First-principles data

According to r2SCAN+rVV10, monolayer Bi<sub>2</sub>Se<sub>3</sub> contacted by AuAl<sub>2</sub> (111) has a sheet-induced vacuum level shift of 0.005 eV.